DFT results

PdPtSi₂ [#31] was studied in HISS, where its density of electronic states g(E) within roughly 0.4 eV on either side of the Fermi level equals 0.189 states/eV per atom and its E_mix (ref. PtSi and PdSi, both Pnma) equals -9.819 meV atom⁻¹. Na replacing Pt (NaPt) in 1T-PtSe₂ (1 out of 18) was studied in DFT-LDA, where its density of electronic states g(E) within roughly 0.4 eV on either side of the Fermi level equals 0.281 states/eV per atom. Within HSE, ZrTi₃Ru₂ [#123] is found to have a density of electronic states g(E) within roughly 0.4 eV on either side of the Fermi level of 0.550 states/eV per atom. Within HSE, a neutral missing B atom (VB) in In₂BPAs₂ [#44] (calculated in a cell of 30 atoms) is found to have a density of electronic states g(E) within roughly 0.4 eV on either side of the Fermi level of 0.270 states/eV per atom. Within optB88-vdW, W replacing vanadium (W_{V}) in Hf₂VN₃ [#164] (1 out of 4) (remark: doubtful) is found to have a density of electronic states g(E) within roughly 0.4 eV on either side of the Fermi level of 0.524 states/eV per atom. A neutral missing Ga atom (VGa) (6-fold site) in Pt₆Ga₈Si [#148] (calculated in a cell of 30 atoms) was studied in N12, where its density of electronic states g(E) within roughly 0.4 eV on either side of the Fermi level equals 0.236 states/eV per atom. A neutral missing Pd atom (VPd) (site 1 of 4) in Ca₃Pd₈Au [#8] (calculated in a cell of 36 atoms) was studied in optB88-vdW, where its density of electronic states g(E) within roughly 0.4 eV on either side of the Fermi level equals 0.582 states/eV per atom. A neutral native Mg interstitial (Mgᵢ) in Mg₁₄GaSn [#38] (calculated in a cell of 32 atoms) was studied in GGA-PBEsol, where its density of electronic states g(E) within roughly 0.4 eV on either side of the Fermi level equals 0.396 states/eV per atom. Within BEEF-vdW, a neutral Au vacancy in Pd2AuSn [P4/mmm] (32-atom cell) is found to have a density of electronic states g(E) within roughly 0.4 eV on either side of the Fermi level of 0.483 states/eV per atom. Within r²SCAN, Li replacing Mg (LiMg) in MgNi₂In [#123] (1 out of 8) is found to have a density of electronic states g(E) within roughly 0.4 eV on either side of the Fermi level of 0.506 states/eV per atom. Within r2SCAN+SOC, Y₂Cu₃Al₂ [#12] is found to have a density of electronic states g(E) within roughly 0.4 eV on either side of the Fermi level of 0.556 states/eV per atom. A neutral missing Nb atom (VNb) in NbW₃ [#131] (calculated in a cell of 32 atoms) was studied in r2SCAN+D3(BJ), where its density of electronic states g(E) within roughly 0.4 eV on either side of the Fermi level equals 0.616 states/eV per atom. A neutral missing In atom (VIn) in Ti₆InBi [#200] (calculated in a cell of 32 atoms) was studied in r2SCAN+D3(BJ)-ATM, where its density of electronic states g(E) within roughly 0.4 eV on either side of the Fermi level equals 1.450 states/eV per atom. Sc₂RuZn₄ [#129] was studied in vdW-DF2, where its density of electronic states g(E) within roughly 0.4 eV on either side of the Fermi level equals 0.425 states/eV per atom. Within HSE12s, Mg₂Zn₃Ga₄ [#69] is found to have a density of electronic states g(E) within roughly 0.4 eV on either side of the Fermi level of 0.315 states/eV per atom. Bi replacing Ti (BiTi) in UTi₂O₆ [#12] (1 out of 8) was studied in r²SCAN (remark: doubtful), where its density of electronic states g(E) within roughly 0.4 eV on either side of the Fermi level equals 0.200 states/eV per atom and its spin polarisation near the Fermi level equals 81.37 %. UPS [P4/nmm] was studied in DFT-LDA, where its density of electronic states g(E) within roughly 0.4 eV on either side of the Fermi level equals 1.700 states/eV per atom, its spin polarisation near the Fermi level equals 51.78 % and its max. atomic spin moment ms equals 1.532 Bohr magnetons. When UPS (P4/nmm) is measured, the ordered moment is 1.6 μB (ZrSiS type, for U). Within GGA-PBEsol, As substituting for P (next to 6 Cr and 3 Nb) in NbCrP [P31m] (1 in 9) is found to have a density of electronic states g(E) within roughly 0.4 eV on either side of the Fermi level of 0.708 states/eV per atom, a total spin magnetic moment of the cell of 0.000 Bohr magnetons and a max. atomic spin moment ms of 0.000 Bohr magnetons. Within r2SCAN+D3(BJ), Sn substituting for Se in 1T-VSe2 [P-3m1] (1 in 18) is found to have a density of electronic states g(E) within roughly 0.4 eV on either side of the Fermi level of 0.563 states/eV per atom, a spin polarisation near the Fermi level of 79.93 %, a total spin magnetic moment of the cell of 12.96 Bohr magnetons and a max. atomic spin moment ms of 1.651 Bohr magnetons. Within DFT-LDA, Te replacing Se (TeSe) in Ni₃InSnSe₂ [#166] (1 out of 8) is found to have a density of electronic states g(E) within roughly 0.4 eV on either side of the Fermi level of 0.552 states/eV per atom. Ge substituting for In in CsCl-type RhIn [Pm-3m] (1 in 16) was studied in vdW-DF-cx, where its density of electronic states g(E) within roughly 0.4 eV on either side of the Fermi level equals 0.555 states/eV per atom. Y replacing U (YU) in UReB₃ [#194] (1 out of 6) was studied in LDA+SOC, where its density of electronic states g(E) within roughly 0.4 eV on either side of the Fermi level equals 0.538 states/eV per atom. Within r²SCAN, C replacing P (CP) (site 1 of 3) in In₇N₃P₃As [#8] (1 out of 6) is found to have a density of electronic states g(E) within roughly 0.4 eV on either side of the Fermi level of 0.139 states/eV per atom. Within GGA-PBEsol, Ni₁₇Si [#38] (dopants close together) is found to have a density of electronic states g(E) within roughly 0.4 eV on either side of the Fermi level of 1.523 states/eV per atom, a spin polarisation near the Fermi level of -55.55 %, a total spin magnetic moment of the cell of 16.95 Bohr magnetons, a max. atomic spin moment ms of 0.659 Bohr magnetons and an energy of the pair relative to the two isolated defects of 0.223 eV.